Formula  Symmetry  Functional  Lowest optical phonon at the zone centre (negative if imaginary) [cm⁻¹]
Rb4OBrI  I4mm  r²SCAN+D3(BJ)-ATM  30.73